| Crystal | Case | Theory | Remark | Defect formation energy in charge state +2 [eV] | Defect formation energy in charge state +1 [eV] |
|---|---|---|---|---|---|
| O vacancy near the interface of monoclinic HfO2(001) on amorphous SiO2 | 2.0 Å into the amorphous SiO2 from interface 1, at a site bonded to 2 Si, Fermi level at the VBM of monoclinic HfO2, against O2 molecules | r2SCAN | one site in one model; not checked against measurements | -1.08 | 2.35 |